r2SCAN meta-GGA gives the (001) surface of Ti4ON4 [Cmcm] an electron work function of 4.11 eV.
r²SCAN+rVV10 gives Zr₂SnO₆ [No. 60] a net magnetic moment μ of 0.00 μB per atom.